theta-TaN (P-6m2), (11-20)-oriented surface, 5.9 Å thin film
functional: rev-vdW-DF2
mean density of states in a window of roughly ±0.2 eV centred on E_F: 0.568 states/eV per atom